Simulation summary

We ran r2SCAN+rVV10 on FeCoPd4Ni5 (#8) (remark: doubtful: it includes the strain energy of another functional's geometry) and found that its E_mix (ref. Co2Pd4Ni5 and Fe2Pd4Ni5, both C2/m) is -4.776 meV atom⁻¹.